DFT results

r²SCAN (VASP, on a learned potential's structure, mesh: 2) run on P hopping along O-Si⁴⁺-O at a Si(111)/SiO2 interface, model E (around 34: Si-O-Si 155° and 145°) at +3.7% strain with charge +1 finished: formation energy relative to the atom in crystalline Si and a host with the same charge = 2.35 eV
r²SCAN (VASP, relaxed, mesh: 1, repeats: 2x2x1) run on H hopping along Si⁰-Si²⁺-O at a Si(001)/SiO2 interface, model B (entry 20: Si-Si 2.36 Å, Si-O-Si 142°) with charge +1 finished: formation energy relative to the atom in crystalline Si and a host with the same charge = -1.12 eV
HSE06 (VASP, on a learned potential's structure, mesh: 2) run on Ga migration in the +1 charge state along the O-Si⁴⁺-O path at the Si(110)/SiO2 interface (model E, around site 30, Si-O-Si angles 169° and 150°) finished: formation energy relative to the atom in crystalline Si and a host with the same charge = 2.29 eV